First-principles data

[r2SCAN shifted to the HSE06 gap] Cs₂LiAgF₆ (P3̄m1, trigonal): photon energy at which the direct absorption coefficient reaches 1 μm⁻¹ = 4.02 eV, computed absorption onset relative to the band gap = 1.04 eV, photon energy at which the direct absorption coefficient reaches 10 μm⁻¹ = 4.34 eV, direct optical absorption coefficient α at λ = 589 nm = 0.00 per μm, theoretical maximum power conversion efficiency of a 0.5 μm thick solar cell from direct absorption = 0.0 %